First-principles data

1. Ta (Pm-3n): AM05 density of states within about 0.2 eV of the Fermi energy 1.016 states/eV per atom
2. tetragonal SnAg₂BaSi (I4mm, no. 107): DFT (r2SCAN) density of states within about 0.2 eV of the Fermi energy 0.363 states/eV per atom
3. tetragonal Ti₂Sr₂Sb₂OF₂ (I4/mmm, no. 139), (001)-plane biaxial strain: +2%: optB88-vdW density of states within about 0.2 eV of the Fermi energy 0.451 states/eV per atom, total energy per atom referenced to zero strain 7.421 meV per atom, average in-plane normal stress (+ tensile, − compressive) 2.878 GPa
4. cubic ZnIrCrTi (F-43m, no. 216): WC density of states within about 0.2 eV of the Fermi energy 0.263 states/eV per atom, avg. Fermi velocity vF 2.242 10⁵ m/s, spin polarization near EF -69.18 %, highest spin moment of any atom 2.627 Bohr magnetons, E_MAE (easy axis > 0) 0.000 meV per atom, MAE density (easy axis if positive) 0.000 MJ/m³